First-principles data

compound & case & functional & remark & electric quadrupole coupling constant C_Q of the O-17 nucleus [MHz] \\
\hline
amorphous InGaZnO$_{4}$ quenched at 3 K/ps & O atom (bonded to 1 In, 1 Ga and 2 Zn at 1.86 to 2.17 Å) (the higher in coupling of 2 such), quenched, defect-free, sample ID 1 & r²SCAN with semicore states & such values missed their lab check; a learned potential made the glass & 2.82 \\